* gaseous ZrF2(NMe2)⁻, singlet, anion of: (dimethylamido)difluorozirconium: ωB97X-D3(BJ) zero-point energy 2.294 eV
* InGaZnO4 (amorphous), In atom (bonded to 4 O; 3.70 Å from the defect) at an O vacancy holding one H (charge +1; as H on metal; the missing O was bonded to 2 In and 1 Ga; nearest metals Ga at 1.9 Å, In at 2.1 Å, In at 2.7 Å, In at 3.5 Å and In at 3.6 Å): r²SCAN (remark: not checked against measurements; a learned potential made the glass; without the cell's charged background, about 0.2 eV higher per unit of positive charge; with the core hole its sign may differ) initial-state In 1s binding-energy shift (relative to its element's mean in the defect-free film) 0.70 eV, initial-state In 1s binding-energy shift (relative to the same atom without the defect) 0.10 eV
* process GaBr2I(g) + e⁻ → GaBrI(g) + Br⁺(g) + 2e⁻: B2GP-PLYP-D3(BJ)//ωB97X-D3(BJ) (remark: not checked against measurements) thermochemical threshold energy at 0 K 15.12 eV
* OH-terminated amorphous Al2O3 (7.2 OH nm⁻²), reaction O-H* + Ru(EtCp)2 → O-Ru(EtCp)* + EtCpH (Ru(EtCp)2 = bis(ethylcyclopentadienyl)ruthenium) at a full inhibitor layer of butylphosphonic acid (bound by BuPO3H2 + OH* → PC4H10O3* + H2O; 5.4 per nm²), less one molecule per cell,, 1.11 nm² cell: ωB97M-V//r2SCAN+rVV10 (remark: not checked against measurements; a structure isn't fully relaxed; from a constrained structure, not a true saddle; one patch of a glass that a learned potential made; the reference layer relaxed to a lower form; the slab has a lower form) transition-state energy (relative to the separated reactants) 4.99 eV, activation barrier (from the adsorbed state) 6.03 eV, shift of the transition-state energy by the inhibitor (inhibited less uninhibited surface, each at its best site) 3.97 eV
* K + Sn system (two neutral atoms in free space), lowest electronic state found: scalar-relativistic r2SCAN highest occupied orbital energy (1.2 Å apart) -3.19 eV, highest occupied orbital energy (1.3 Å apart) -3.10 eV, highest occupied orbital energy (1.4 Å apart) -3.03 eV, highest occupied orbital energy (1.5 Å apart) -2.98 eV, highest occupied orbital energy (1.6 Å apart) -2.94 eV, highest occupied orbital energy (1.8 Å apart) -2.87 eV
* Mo(321)-mediated dissociation MoO(N(CH3)2)_ad → Mo(N(CH3)2)_ad + O_ad: rev-vdW-DF2 Mo-O distance in the transition state (breaking bond) 2.69 Å, magnitude of the transition state's imaginary frequency (rigid slab) 136 cm-1, net Bader charge on the adsorbate in the transition state -1.20 e, zero-point correction to the forward barrier -0.03 eV
* β-Ga2O3 in C2/m, interstitial N, charge +1, spin 1, about Cs symmetry, nucleus: Ga with 4 O at 1.83 to 1.86 Å, 3.08 Å from the atom with the most spin: HSE (remark: the isotropic part lacks core polarization) principal ⁶⁹Ga hyperfine value (smallest in size) -3.83 MHz, principal ⁶⁹Ga hyperfine value (middle in size) -4.66 MHz, principal ⁶⁹Ga hyperfine value (largest in size) -5.06 MHz
* beta-Si3N4 in P6_3/m, hexagonal, carbon–oxygen defect pair (C_Si–O_N), charge 0, Cs symmetry, atom: the defect's C, with 3 N as neighbours: r²SCAN on-site force constant (stiffest axis, with all other atoms held) 42.2 eV/Å², on-site force constant (middle axis, with all other atoms held) 34.3 eV/Å², on-site force constant (softest axis, with all other atoms held) 6.70 eV/Å²